Calculated properties

| formula | system | functional | remark | result |
|---|---|---|---|---|
| SiHMe3 adsorbed on hydroxylated α-Al2O3(0001), with 15.3 bridging OH per nm² | coverage 0.73 per nm², intact | r2SCAN+rVV10 | not checked against measurements | binding energy to the surface (negative if bound) -0.43 eV |
| atomic H adsorbed on Ge(111), with one H on each top Ge atom | coverage 0.80 per nm² | HSE06-D3//r2SCAN+rVV10 | not checked against measurements; at best metastable, as a reacted form is lower in r2SCAN+rVV10; a bond of the surface opens | binding energy to the surface (negative if bound) -0.74 eV; Ead referenced to 0.5 H2 1.52 eV |
| adsorbed Al(CH3)3 on Mo(110) | - | optB88-vdW//rev-vdW-DF2 | the same calculation in rev-vdW-DF2 missed its lab check; some starts fell apart, so it may be short-lived | ΔE_ads (negative for stable adsorption) -1.77 eV; formation energy E_f with respect to solid aluminum and gaseous CH4 and H2 0.05 eV |
| SiMe3(OMe) adsorbed on bare TiN(100) | coverage 0.86 per nm², intact | r2SCAN+rVV10 | this method missed its lab check | binding energy to the surface (negative if bound) -1.03 eV |